DFT results

When TiWCN (I41md) is calculated with r2SCAN+SOC, the mean atomic volume is 10.0 Å³ per atom. When tetragonal Hf2RhPt3 (#99) is calculated with HISS (remark: without LO-TO splitting), the highest optical phonon frequency at Γ is 189 cm^-1. When ScWN3 (P21/m) is calculated with PBEsol, the incompressibility is 98 GPa. We ran PBEsol on cubic Au3Ge (#221) (remark: doubtful) and found that its average Fermi velocity is 9.260 10⁵ m/s. When tetragonal CaAl2Se4 (#82) is calculated with LDA (remark: doubtful: it includes the strain energy of another functional's geometry), the E_f is -1.15 eV per atom. We ran HISS on tetragonal Cu2MnI4 (#121) and found that its calculated VBM–CBM gap is 3.78 eV. We ran HISS on orthorhombic PtAu2Cu (#65) and found that its calculated VBM–CBM gap is 0.00 eV. When monoclinic K2ThI2Br4 (#12) is calculated with MS-B86bl (remark: doubtful: it includes the strain energy of another functional's geometry), the E_f is -1.66 eV per atom. When Al3GaTiO8 (Cm) is calculated with SevenNet-0 (machine-learned potential), the transverse sound velocity vt of the polycrystalline aggregate is 4.372 km s⁻¹ and the θD from the mean sound velocity is 657.1 K. We ran LDA on orthorhombic NbRuIrCo (#47) and found that its mean atomic volume is 13.3 Å³ per atom. We ran PBEsol+DMFT on rhombohedral ZnMn4S2Te3 (#160) (lattice fixed to that of ZnCd4S2Te3) and found that its largest long-lived d-shell local moment in the paramagnetic state is 4.862 μB and its instantaneous d-shell moment (maximum over sites) is 4.876 μB. When Tl4SSe (C2/m) is calculated with LDA, the DOS near EF (about ±0.2 eV) is 0.062 states/eV per atom.